{"compound": "Lu2Si2O7", "space_group": "C2/m", "system": "Se substituting for O (site 3 of 3), 1 in 28", "method": "optB86b-vdW", "remark": "doubtful: it includes the strain energy of another functional's geometry", "substitutional energy [eV]": 5.30}
{"compound": "In2AlNP2", "space_group": "Imm2, No. 44", "method": "r2SCAN", "formation enthalpy [eV per atom]": -0.36}
{"compound": "MnNiS4", "space_group": "C2/m, No. 12", "method": "r2SCAN", "DOS within ~0.2 eV of EF [states/eV per atom]": 0.256, "spin polarisation near the Fermi level [%]": -39.59, "largest on-site spin moment [Bohr magnetons]": 3.003}
{"compound": "TiMo2RuN4", "space_group": "P-3m1, No. 164", "system": "F-for-N substitution (next to 3 Mo and 3 Ru), 1/16 substitution", "method": "HSE06", "DOS within ~0.4 eV of EF [states/eV per atom]": 0.337}
{"compound": "HfZrN2", "space_group": "Pmmn", "system": "(010) surface, 4.5 Å film", "method": "PET-OMat-S (machine-learned potential)", "E_surf [J/m2]": 1.23}
{"compound": "LiPd2", "space_group": "Fd-3m, No. 227", "system": "Ag-for-Li substitution, 1/8 substitution", "method": "MS-PBEl", "remark": "doubtful: it includes the strain energy of another functional's geometry", "substitutional energy [eV]": 0.94}
{"compound": "TaIrSi", "space_group": "F-43m, No. 216", "system": "Ru-for-Ir substitution, 1/16 substitution", "method": "PBEsol", "theoretical max. energy gap near EF [eV]": 0.630, "theoretical energy gap between occupied and unoccupied states [eV]": 0.000}
{"compound": "SrCo2N2", "space_group": "I4/mcm, No. 140", "system": "neutral Co vacancy defect, 30-atom supercell, referenced to the pure elements", "method": "r2SCAN+rVV10", "energy of formation [eV]": 0.87}
{"compound": "TiCo3Al2", "space_group": "P4/mmm, No. 123", "system": "(110) face, 8.2-Å-thick slab", "method": "LDA", "net magnetic moment μ [μB per atom]": 0.00}
{"compound": "Ta2Rh3", "space_group": "Fdd2", "system": "(010) surface, 9.8 Å film", "method": "r2SCAN", "DOS within ~0.2 eV of EF [states/eV per atom]": 0.888}
{"compound": "LaYRu4", "space_group": "F-43m", "system": "Mn substituting for Ru, 1 in 16", "method": "PBEsol", "substitutional energy [eV]": -0.08}
{"compound": "TiVAl2", "space_group": "P4/mmm", "system": "(110) surface, 7.7 Å film", "method": "HSE06", "remark": "doubtful: it includes the strain energy of another functional's geometry", "E_surf [J/m2]": 1.90}